formula, space group, case, theory, remark, result
copper dialuminide, #140, "free-standing [100] nanowire (d = 1.35 nm), wire stoichiometry Al40Cu20, 60 atoms in the 1D unit cell", PBEsol on rescaled r²SCAN geometries, partly reconstructed from the ideal cut, DOS at EF 0.465 states/(eV atom)
nickel monosilicide, #62, "Pt randomly substituted for Ni, defect-to-lattice-site ratio 3.1:100, corresponding to 6% of the nickel positions", LDA on PBEsol geometries, -, DOS at EF 0.27 states/(eV atom)
cobalt disilicide, #225, "Si randomly substituted for Co, defect-to-lattice-site ratio 2.9:100, corresponding to 9% of the cobalt positions", PBEsol, -, DOS at EF 0.27 states/(eV atom)
titanium trialuminide, #139, "randomly located oxygen interstitial defects (O_i), D0₂₂-type, defect-to-lattice-site ratio 3.1:100", PBEsol, -, DOS at EF 0.45 states/(eV atom)
Mo65Al35 (amorphous), -, prepared by the melt-quenching technique, r²SCAN on PBEsol geometries, a learned potential made the glass, DOS at EF 0.59 states/(eV atom)
tungsten disilicide, #139, "unsupported (110) film with a thickness of 0.68 nm, made, 3 atomic layers thick, top surface covered by an ordered fluorine overlayer at 5.6 atoms nm⁻²", PBEsol on rescaled r²SCAN geometries, -, DOS at EF per conductor atom 0.864 states/(eV atom)
zirconium nitride, #225, "Si randomly substituted for Zr, defect-to-lattice-site ratio 12.0:100, corresponding to 24% of the zirconium positions", r²SCAN on PBEsol geometries, the lattice partly rebuilt itself on relaxing, DOS at EF 0.29 states/(eV atom)
Ta48Si12N40 (amorphous), -, prepared by the melt-quenching technique, PBEsol, a learned potential made the glass, DOS at EF 0.36 states/(eV atom)
MoP, P-6m2, "free-standing 0.8 nm thick (0001) film, 5 atomic layers, both faces Mo-terminated, with 5.5 O atoms/nm² adsorbed in an ordered layer on the top face", r2SCAN, -, DOS at EF per conductor atom 0.976 states/(eV atom)
ruthenium, #194, "unsupported (11-20) film with a thickness of 0.27 nm, made, number of atomic layers N = 2", PBEsol + non-self-consistent spin-orbit coupling on rescaled r²SCAN geometries, functionals differ widely on its moments, DOS at EF 1.90 states/(eV atom)
scandium trialuminide, #221, "unsupported (110) film with a thickness of 0.43 nm, made, 3-atomic-layer slab with two Al-terminated surfaces", RPBE on rescaled r²SCAN geometries, functionals differ widely on its moments, DOS at EF 0.795 states/(eV atom)
tungsten, #229, "randomly located hydrogen interstitial defects (H_i), concentration of 3.0 per 100 host sites", PBEsol, -, DOS at EF 0.48 states/(eV atom)
amorphous TaC, -, melt-quenched, r²SCAN on PBEsol geometries, some light atoms bonded to each other; a learned potential made the glass, DOS at EF 0.32 states/(eV atom); energy above the Fm-3m crystal 0.604 eV/atom
TiSi2, Fddd, "free-standing 0.57 nm diameter [010] nanowire, with a the shortest axis and c the longest, 15 atoms per repeat, as Ti5Si10", PBEsol on rescaled r²SCAN geometries, partly reconstructed from the ideal cut, smearing-broadened DOS(EF) for an in-gap Fermi level 0.0231 states/(eV atom)
titanium aluminide, #123, "free-standing [110] nanowire (d = 0.76 nm), indices of the four-atom cell, 8 atoms per repeat, as Al4Ti4", PBEsol on rescaled r²SCAN geometries, -, DOS at EF 1.12 states/(eV atom)
IrAl intermetallic, #221, "atomic site-swapping disorder, long-range order parameter S = 0.00, with 1 fully ordered and 0 fully disordered", r²SCAN on PBEsol geometries, "the lattice partly rebuilt itself on relaxing; a cell changed shape, which a film might not allow", DOS at EF 0.42 states/(eV atom); energy per atom relative to the perfect crystal 0.472 eV atom⁻¹
molybdenum disilicide, #139, "Si randomly substituted for Mo, defect-to-lattice-site ratio 12.2:100, corresponding to 37% of the molybdenum positions", r²SCAN on PBEsol geometries, the lattice partly rebuilt itself on relaxing, DOS at EF 0.30 states/(eV atom)
RhSi, P213, "free-standing 0.46 nm diameter [100] nanowire, 6 atoms per repeat, as Rh3Si3", RPBE on rescaled r²SCAN geometries, partly reconstructed from the ideal cut, DOS at EF 0.562 states/(eV atom)
CuAl intermetallic, #12, "Al randomly substituted for Cu, defect-to-lattice-site ratio 12.0:100, corresponding to 24% of the copper positions", r²SCAN on PBEsol geometries, -, DOS at EF 0.26 states/(eV atom)
palladium silicide, #189, "unsupported (10-10) film with a thickness of 1.12 nm, made, 14 atomic layers, Pd termination top and bottom, bulk-truncated d12(Pd–Si) = 0.34 Å", r2SCAN, -, DOS at EF 0.242 states/(eV atom)
tantalum trialuminide, #139, "atomic site-swapping disorder, DO22 structure, LRO = 0.75, vs. 1 when fully ordered and 0 for random site occupancy", r²SCAN on PBEsol geometries, -, DOS at EF 0.33 states/(eV atom); energy per atom relative to the perfect crystal 0.139 eV atom⁻¹
copper, #225, "free-standing [111] nanowire (d = 0.57 nm), 14-atom repeat unit", r2SCAN, -, DOS at EF 0.429 states/(eV atom)
molybdenum, #229, "free-standing [100] nanowire (d = 1.69 nm), 45-atom repeat unit", RPBE on rescaled r²SCAN geometries, -, DOS at EF 0.998 states/(eV atom)
TaN, P-6m2, "free-standing 1.23 nm diameter [10-10] nanowire, 56 atoms per repeat, as Ta28N28", r2SCAN, "magnetic here, unlike the bulk, perhaps spuriously; another spin state competes", DOS at EF 0.174 states/(eV atom)